| formula | space group | system | theory | surface energy γ [J/m²] |
|---|---|---|---|---|
| Ba3Al6Si2O16 | C2 | (021) surface | GGA-PBEsol | 1.26 |
| BaIn2Te2 | R-3m | (01-18) surface | r2SCAN+rVV10 | 0.35 |